Computed values

SnSTe in R3m, No. 160
functional: r²SCAN
density of states within about 0.2 eV of the Fermi energy: 0.644 states/eV per atom
Fermi-surface average of vF: 5.699 10⁵ m/s

InB3N4 in Imm2
functional: PET-OMat-S+D3(BJ) (machine-learned potential)
lowest ω_opt(Γ) (< 0 if imaginary): -307.3 1/cm

Pt6GeSi2 in P-62m
functional: BLYP
density of states within about 0.2 eV of the Fermi energy: 0.209 states/eV per atom

CuSbF4 in R-3m, No. 166
functional: r²SCAN
remark: doubtful
mh* (harmonic average over directions): 6.538 m_0